CaRuB<sub>4</sub> in Cmmm by r²SCAN -> resistivity times mean free path along worst axis 33.5 ×10⁻¹⁶ Ω m²
LiBa2Ag4Al5 in Amm2 by r²SCAN -> resistivity times mean free path along worst axis 30.3 ×10⁻¹⁶ Ω m²
VW2Mo in P4/mmm by r²SCAN -> resistivity times mean free path along worst axis 10.6 ×10⁻¹⁶ Ω m²
La<sub>3</sub>Zr<sub>7</sub>Ir<sub>4</sub> in C2/m by r²SCAN -> resistivity times mean free path along worst axis 29.3 ×10⁻¹⁶ Ω m²